DFT results

With HSE06@PBE, we obtain for the (111) surface of antifluorite Li2S (Fm-3m) (16.4 Å film) a conduction band minimum below the vacuum level of 0.9 eV. With PBE+D3(BJ), we obtain for the (11-20) S2 Se1 Zn3 surface (No. 156) (thickness t = 3.9 Å) a conduction band minimum below the vacuum level of 3.2 eV. With PBE+D3(BJ), we obtain for a sheet of In6Te2Se3S (Cm) (2 layers) a conduction band minimum below the vacuum level of 4.4 eV. Calculations on a neutral Te vacancy in a sheet of WSeTe (36-atom cell) with r2SCAN (remark: doubtful) yield a conduction band minimum below the vacuum level of 3.8 eV. Calculations on the (001) yttrium niobate surface (No. 13) (thickness t = 10.5 Å) with WC yield a conduction band minimum below the vacuum level of 3.7 eV. Calculations on the (100) Al5 P3 Sb2 surface (No. 119) (thickness t = 8.1 Å) with r2SCAN yield a conduction band minimum below the vacuum level of 4.3 eV. Calculations on a nanosheet of S1 Sb6 Te8 (No. 12) (2-layer) with LDA yield a conduction band minimum below the vacuum level of 4.4 eV. In the lab, TiO2 (phase not stated) shows an electron affinity of 4 eV. With PBE, we obtain for the (001) surface of baddeleyite-type TiO2 (P21/c) (4.9 Å film) a conduction band minimum below the vacuum level of 4.6 eV.